DFT results

We ran PBE on the (0001) surface of Mg3Au (space group P63/mmc) (4.3 Å film) and found that its average nearest-neighbor distance is 2.768 angstrom, its slab thickness between the outermost nuclei is 2.819 angstrom and its shortest interatomic distance is 2.717 angstrom.
We ran PBEsol on Ir3Pt(0001) surface (space group P63/mmc, No. 194) (9.0 Å thick film) and found that its average nearest-neighbor distance is 2.699 angstrom, its slab thickness between the outermost nuclei is 6.744 angstrom and its shortest interatomic distance is 2.686 angstrom.
When a 2D sheet of ordered Sb2Se2.5S0.5 is calculated with PBE, the average nearest-neighbor distance is 2.834 angstrom, the thickness t measured between outermost atomic centres is 6.885 angstrom, the cell length a is 4.038 angstrom, the length of lattice vector b is 6.996 angstrom, the avg. distance from Se to its 3 NNs is 2.844 angstrom and the avg. distance from S to its 3 NNs is 2.931 angstrom.
When the (010) surface of TaPtAl2 (space group Pmc21) (17.0 Å film) is calculated with PBEsol, the average nearest-neighbor distance is 2.668 angstrom, the slab thickness between the outermost nuclei is 15.40 angstrom and the shortest interatomic distance is 2.569 angstrom.
We ran PBE on a slab cut parallel to the (10-10) plane of hafnium monosilicide (HfSi) (thickness of about 13 Å, with substitution of the outermost Si by Pt) and found that its average nearest-neighbor distance is 2.683 angstrom, its thickness t measured between outermost atomic centres is 12.07 angstrom and its nearest-neighbour distance from a substitution site to the rest of the slab is 2.763 angstrom.
When CoFe(110) surface (space group Pm-3m, No. 221) (7.9 Å thick film) is calculated with PBEsol, the average nearest-neighbor distance is 2.377 angstrom, the slab thickness between the outermost nuclei is 5.991 angstrom and the shortest interatomic distance is 2.330 angstrom.
We ran PBEsol on MnP-type nickel monosilicide(001) surface (space group Pnma, No. 62) (11.1 Å thick film) and found that its average nearest-neighbor distance is 2.261 angstrom, its slab thickness between the outermost nuclei is 9.716 angstrom and its shortest interatomic distance is 2.230 angstrom.
When FeCoSi4(001) surface (space group C2/m, No. 12) (6.4 Å thick film) is calculated with PBEsol (remark: doubtful), the average nearest-neighbor distance is 2.288 angstrom, the slab thickness between the outermost nuclei is 5.219 angstrom and the shortest interatomic distance is 2.254 angstrom.
We ran r2SCAN on a 2D sheet of In2Sb4Se6Te3 and found that its average nearest-neighbor distance is 2.811 angstrom, its thickness t measured between outermost atomic centres is 7.174 angstrom, its cell length a is 4.108 angstrom, its length of lattice vector b is 21.29 angstrom and its avg. distance from In to its 6 NNs is 2.913 angstrom.
When a slab cut parallel to the (001) plane of zirconium monocarbide (ZrC) (thickness of about 9 Å, with substitution of the outermost Zr by Ti) is calculated with PBE, the average nearest-neighbor distance is 2.171 angstrom, the thickness t measured between outermost atomic centres is 6.842 angstrom and the nearest-neighbour distance from a substitution site to the rest of the slab is 2.083 angstrom.
When the (010) surface of HfSn3O8 (space group Cmmm) (3.4 Å film) is calculated with PBE, the average nearest-neighbor distance is 2.049 angstrom, the slab thickness between the outermost nuclei is 2.610 angstrom and the shortest interatomic distance is 2.008 angstrom.
When TaMo3N4(10-10) surface (space group P-3m1, No. 164) (7.4 Å thick film) is calculated with PBEsol, the average nearest-neighbor distance is 2.112 angstrom, the slab thickness between the outermost nuclei is 6.341 angstrom and the shortest interatomic distance is 2.077 angstrom.
When a 2D sheet of 3R-tungsten disulphide (space group R3m, No. 160) (layer count 2) is calculated with rev-vdW-DF2, the average nearest-neighbor distance is 2.417 angstrom, the thickness t measured between outermost atomic centres is 9.373 angstrom and the average spacing between neighboring layers is 6.218 angstrom.
We ran PBEsol on a slab cut parallel to the (110) plane of ScTaGaAl (thickness ≈ 7 Å, indices referred to the ordered cell, In substituted for the outermost Al) and found that its average nearest-neighbor distance is 2.735 angstrom, its thickness t measured between outermost atomic centres is 5.519 angstrom and its nearest-neighbour distance from a substitution site to the rest of the slab is 2.741 angstrom.
We ran PBEsol on the (10-10) surface of NaBaBi (space group P-62m) (14.8 Å film) and found that its average nearest-neighbor distance is 3.333 angstrom, its slab thickness between the outermost nuclei is 13.45 angstrom and its shortest interatomic distance is 3.200 angstrom.
We ran PBEsol on the (10-10) facet of titanium monosilicide (TiSi) (space group P63/mmc, No. 194) (11.8 Å thick film) and found that its average nearest-neighbor distance is 2.512 angstrom, its slab thickness between the outermost nuclei is 10.04 angstrom and its shortest interatomic distance is 2.479 angstrom.
When polar orthorhombic zirconium dioxide(100) surface (10.5 Å thick film) is calculated with r2SCAN, the average nearest-neighbor distance is 2.034 angstrom, the slab thickness between the outermost nuclei is 9.854 angstrom and the shortest interatomic distance is 2.025 angstrom.
When Ti2CSi(100) surface (space group Pmn21, No. 31) (4.5 Å thick film) is calculated with PBE, the average nearest-neighbor distance is 2.142 angstrom, the slab thickness between the outermost nuclei is 3.215 angstrom and the shortest interatomic distance is 1.966 angstrom.
We ran PBEsol on the (11-20) surface of In3GaP4 (space group R3m) (4.1 Å film) and found that its average nearest-neighbor distance is 2.414 angstrom, its slab thickness between the outermost nuclei is 2.643 angstrom and its shortest interatomic distance is 2.287 angstrom.
We ran PBE on the (001) facet of magnesium metasilicate (MgSiO3) (space group C2/m, No. 12) (11.1 Å thick film) and found that its average nearest-neighbor distance is 1.704 angstrom, its slab thickness between the outermost nuclei is 10.01 angstrom and its shortest interatomic distance is 1.596 angstrom.
We ran PBE+D3(BJ) on a 2D sheet of vulcanite (copper(II) telluride) (layer number N = 1) and found that its average nearest-neighbor distance is 2.591 angstrom, its thickness t measured between outermost atomic centres is 3.897 angstrom, its cell length a is 3.181 angstrom and its length of lattice vector b is 3.954 angstrom.
When ZrSiC2(11-20) surface (space group R3m, No. 160) (8.3 Å thick film) is calculated with PBE, the average nearest-neighbor distance is 1.946 angstrom, the slab thickness between the outermost nuclei is 7.017 angstrom and the shortest interatomic distance is 1.823 angstrom.
When ordered Sc0.5Al0.5N(110) surface (space group P4/mmm, No. 123) (6.4 Å thick film) is calculated with r2SCAN, the average nearest-neighbor distance is 2.063 angstrom, the slab thickness between the outermost nuclei is 4.405 angstrom and the shortest interatomic distance is 1.948 angstrom.
When the (010) surface of TaNbO5 (space group P21/m) (9.6 Å film) is calculated with PBEsol, the average nearest-neighbor distance is 1.884 angstrom, the slab thickness between the outermost nuclei is 8.613 angstrom and the shortest interatomic distance is 1.786 angstrom.
We ran PBEsol on TaWN2(100) surface (space group Pmn21, No. 31) (7.6 Å thick film) and found that its average nearest-neighbor distance is 1.973 angstrom, its slab thickness between the outermost nuclei is 6.429 angstrom and its shortest interatomic distance is 1.902 angstrom.
We ran PBE on B4N2AsP(11-20) surface (space group R3m, No. 160) (7.4 Å thick film) and found that its average nearest-neighbor distance is 1.646 angstrom, its slab thickness between the outermost nuclei is 7.033 angstrom and its shortest interatomic distance is 1.475 angstrom.
When the (100) surface of Co3Pd (space group Imm2) (5.1 Å film) is calculated with PBEsol, the average nearest-neighbor distance is 2.383 angstrom, the slab thickness between the outermost nuclei is 4.206 angstrom and the shortest interatomic distance is 2.349 angstrom.
We ran PBEsol on TaSiC2(11-20) surface (space group P3m1, No. 156) (4.8 Å thick film) and found that its average nearest-neighbor distance is 1.903 angstrom, its slab thickness between the outermost nuclei is 3.559 angstrom and its shortest interatomic distance is 1.798 angstrom.
When Ti2TaMo3(010) surface (space group Cmmm, No. 65) (6.9 Å thick film) is calculated with PBEsol, the average nearest-neighbor distance is 2.674 angstrom, the slab thickness between the outermost nuclei is 4.707 angstrom and the shortest interatomic distance is 2.646 angstrom.
When the (001) surface of rutile MoO2 (space group P42/mnm) (6.3 Å film) is calculated with PBEsol, the average nearest-neighbor distance is 1.864 angstrom, the slab thickness between the outermost nuclei is 4.640 angstrom and the shortest interatomic distance is 1.846 angstrom.
When ordered Ta0.5Nb0.5C(010) surface (space group C2/m, No. 12) (14.2 Å thick film) is calculated with PBE, the average nearest-neighbor distance is 2.186 angstrom, the slab thickness between the outermost nuclei is 12.69 angstrom and the shortest interatomic distance is 2.085 angstrom.
We ran r2SCAN on ordered Hg0.5Zn0.5Te(11-20) surface (space group R3m, No. 160) (8.9 Å thick film) and found that its average nearest-neighbor distance is 2.657 angstrom, its slab thickness between the outermost nuclei is 7.562 angstrom and its shortest interatomic distance is 2.600 angstrom.